Calculated properties

[rev-vdW-DF2] bilayer of H-MoSTe (S-Mo-Te from the bottom) sliding from AbA BaB to AbA CbC stacking, stacking written from the bottom layer up, anion sites capitalized (remark: not checked against measurements; rough, as the gap is nearly or fully closed; sensitive to the choice of valence shells): interlayer E_bind for AbA BaB stacking = 24.53 meV Å⁻², activation barrier Ea for lateral sliding from the AbA BaB stacking order = 30.43 meV per unit cell, area-normalised barrier to interlayer sliding from AbA BaB stacking = 3.146 meV Å⁻², sliding barrier ΔE from the AbA CbC state = 5.13 meV per unit cell, peak interfacial shear stress for layers sliding out of the AbA BaB configuration = 649 MPa
[rev-vdW-DF2] 5-layer stack of BN in Ab Ca Bc Ca Ac stacking, stacking written from the bottom layer up, anion sites capitalized (remark: not checked against measurements; this method probably binds layers somewhat too strongly): per-interface interlayer cohesive energy = 21.27 meV Å⁻²
[optB86b-vdW] bilayer of GaSe-type Ga2SSe (S-Ga-Ga-Se from the bottom) on PtSe2 sliding from AbC AbbA to AbC BccB stacking, stacking listed bottom to top, anions in uppercase, layers strained to a common in-plane lattice constant (remark: not checked against measurements; sensitive to the choice of valence shells): interlayer binding energy (in AbC AbbA stacking) = 20.07 meV/Å², sliding barrier per unit cell out of AbC AbbA stacking = 21.92 meV per unit cell, ΔE_slide/A out of AbC AbbA stacking = 1.853 meV Å⁻², interlayer sliding barrier for sliding away from AbC BccB stacking = 13.07 meV per unit cell, peak interlayer shear stress (out of AbC AbbA stacking) = 438 MPa
[rev-vdW-DF2] monolayer MoS2 on a polar monolayer of α-In2Se3-type Ga2S3, 2×2 on √3×√3 cells, rotated by 30°, the polar layer strained to fit, the polar layer's dipole away from MoS2, which lies on its sixfold side (remark: not checked against measurements; this method probably binds layers somewhat too strongly): interlayer binding energy per unit area = 16.00 meV Å⁻²